r²SCAN predicts that orthorhombic Pt₂NbTiSi₂ [Pmc2₁] (1 + 1 superlattice) has a density of 10.85 g cm⁻³, an average distance from each atom to its closest neighbor of 2.476 angstrom, a length of lattice vector a of 3.803 angstrom, a cell length b of 7.374 angstrom, a cell parameter along the c axis of 6.406 angstrom and an average nearest-neighbor distance around Ti (CN = 15) of 2.957 angstrom.
GGA-PBEsol predicts that CrMoB3 [C2/m] (2 + 2 superlattice) has a density of 7.016 g cm⁻³, an average distance from each atom to its closest neighbor of 1.935 angstrom, a length of lattice vector a of 18.56 angstrom, a cell length b of 3.079 angstrom, a cell parameter along the c axis of 5.976 angstrom and a lattice parameter β (conventional cell) of 90.23 deg.
r²SCAN gives Ag5Sn [Cmmm] a density of 9.946 g cm⁻³, an average distance from each atom to its closest neighbor of 2.910 angstrom, a length of lattice vector a of 4.249 angstrom, a cell length b of 12.22 angstrom, a cell parameter along the c axis of 4.231 angstrom and an average nearest-neighbor distance around Ag (CN = 12) of 2.957 angstrom.
r²SCAN gives tetragonal Tl₂Zn₄NbTa [P4/mmm] (1 + 1 superlattice) a density of 11.47 g cm⁻³, an average distance from each atom to its closest neighbor of 2.877 angstrom, a length of lattice vector a of 4.122 angstrom, a cell parameter along the c axis of 8.046 angstrom, an average nearest-neighbor distance around Nb (CN = 12) of 2.895 angstrom and an average nearest-neighbor distance around Ta (CN = 12) of 2.888 angstrom.
r²SCAN predicts that Cu6TiIn [Pmm2] (1 + 1 superlattice) has a density of 8.550 g cm⁻³, an average distance from each atom to its closest neighbor of 2.547 angstrom, a length of lattice vector a of 4.347 angstrom, a cell length b of 5.246 angstrom, a cell parameter along the c axis of 4.633 angstrom and an average nearest-neighbor distance around Ti (CN = 12) of 2.650 angstrom.
GGA-PBEsol gives trigonal AmLaI₆ [P3̄] (2 + 2 superlattice) a density of 6.394 g cm⁻³, an average distance from each atom to its closest neighbor of 3.206 angstrom, a length of lattice vector a of 8.720 angstrom, a cell parameter along the c axis of 9.018 angstrom, an average nearest-neighbor distance around Am (CN = 9) of 3.287 angstrom and an average nearest-neighbor distance around La (CN = 9) of 3.324 angstrom.
HSE gives CsKNbVN4 [Pmm2] (2 + 2 superlattice) a density of 3.984 g cm⁻³, an average distance from each atom to its closest neighbor of 2.200 angstrom, a length of lattice vector a of 6.008 angstrom, a cell length b of 6.010 angstrom, a cell parameter along the c axis of 8.586 angstrom and an average nearest-neighbor distance around V (CN = 4) of 1.787 angstrom.